{"formula": "Ca2RhZn6", "sg": "P-3m1", "xc": "DFT (r2SCAN)", "theoretical density [g/cm³]": 5.95, "E_hull (compound itself excluded from the hull) [meV atom⁻¹]": 36, "E_coh per atom [eV atom⁻¹]": 2.39, "density of states at the Fermi energy [per eV per atom]": 0.37}
{"formula": "LiGeF5", "sg": "No. 15", "xc": "DFT (r2SCAN)", "average volume per atom [Å^3/atom]": 12}
{"formula": "ScNi6As4", "sg": "No. 187", "xc": "DFT (r2SCAN)", "G [GPa]": 53, "Young's modulus of elasticity [GPa]": 143}
{"formula": "CsMn4Cl9", "sg": "No. 88", "xc": "r2SCAN+U+rVV10", "maximum local magnetic moment [Bohr magnetons]": 4.44, "saturation magnetisation μ_0M_s [T]": 0.00, "min(E_non-FM) − E_FM [meV per magnetic atom]": -7}
{"formula": "HfSi2O6", "sg": "No. 15", "case": "nickel interstitial", "xc": "DFT (r2SCAN)", "binding energy of an extra nickel atom to the host lattice [eV]": -3.55, "effective volume of one added nickel atom [Å3]": 6.4, "net cell magnetic moment change ΔM for one added Ni atom [Bohr magnetons]": 0.00}
{"formula": "(103) La2Pd3Cd surface", "sg": "No. 62", "xc": "DFT (r2SCAN)", "electron work function [eV]": 3.0}
{"formula": "Ti2MoPb", "sg": "No. 123", "xc": "DFT-LDA", "ΔE_f [eV atom⁻¹]": -0.2}
{"formula": "HgCd3Te4", "sg": "I-42m", "xc": "HSE06+D3", "average volume per atom [Å^3/atom]": 33}
{"formula": "Ag40AlSb7S32", "sg": "No. 8", "xc": "r2SCANh", "theoretical E_gap [eV]": 1.6}
{"formula": "ordered Ca3Mg0.875Zn0.125O4", "sg": "No. 69", "xc": "r2SCAN0", "theoretical density [g/cm³]": 3.53, "E_hull (compound itself excluded from the hull) [meV atom⁻¹]": 92}
{"formula": "Zn15BO16", "sg": "No. 8", "xc": "r2SCANh", "theoretical density [g/cm³]": 5.71, "E_hull (compound itself excluded from the hull) [meV atom⁻¹]": 52}
{"formula": "CaMg4Ga2", "sg": "P42/mnm", "xc": "DFT (r2SCAN)", "G [GPa]": 17, "Young's modulus of elasticity [GPa]": 46}
{"formula": "Lu8Bi7TeO32", "sg": "No. 5", "xc": "hybrid DFT (HSE06)", "ΔE_f [eV atom⁻¹]": -2.0}
{"formula": "ordered ScTe0.5S0.5", "sg": "No. 160", "xc": "DFT (r2SCAN)", "average volume per atom [Å^3/atom]": 21}
{"formula": "Ag2CdGeS4", "sg": "No. 7", "xc": "hybrid DFT (HSE06)", "magnetic moment [μB per atom]": 0.0}
{"formula": "(150) LaYPd4 surface", "sg": "No. 63", "xc": "the study of adsorption in HSE06 (starting from r2SCAN's structures)", "energy of hydrogen adsorption with the Heyd–Scuseria–Ernzerhof (HSE06) functional [eV]": -0.878, "energy of adsorption of CO from the Heyd–Scuseria–Ernzerhof (HSE06) functional [eV]": -1.48, "difference in adsorption energy (H minus CO) at the HSE06 level [eV]": 0.61}